Simulation summary

Within rev-vdW-DF2, NbTe5 (niobium telluride) in Cmcm, orthorhombic is found to have a density of 6.51 g/cm^3, a formation energy with respect to competing phases of 65 meV/atom and a total DOS at the Fermi energy of 0.53 per eV per atom. Pt2SnSb3 (platinum tin antimonide) in P2_1, monoclinic was studied in r²SCAN, where its elastic shear modulus equals 36 GPa and its tensile modulus equals 98 GPa. Within r²SCAN+U, perovskite rubidium trifluoromanganate is found to have a magnetization M of 0.00 μB/atom. the Rh-Au-Ga compound Rh5AuGa4 in R-3m, rhombohedral was studied in r²SCAN, where its magnetization M equals 0.00 μB/atom. Within r²SCAN, the (10-12) facet of Tb3CuSnS7 (terbium copper tin sulfide) in P6_3, hexagonal (remark: may be polar) is found to have a surface energy γ of 0.73 J m-2. Within r²SCAN, B2 ScMg in Pm-3m, cubic (remark: the magnetic order is undecided) is found to have a magnetization M of 0.00 μB/atom. the Ca-Au-Ga compound Ca2Au3Ga6 in P-62m, hexagonal was studied in r²SCAN, where its magnetization M equals 0.00 μB/atom. Mg3VO4 in P2/c was studied in r²SCAN+U, where its formation energy per atom equals -2.81 eV atom⁻¹.